First-principles data

With PBE, we obtain for AlLiO6Pb2 (Pmm2) (at the lattice parameters of LiAlSn2O6) (remark: doubtful) an average DOS within approximately ±0.2 eV of the Fermi level of 0.119 states/eV per atom.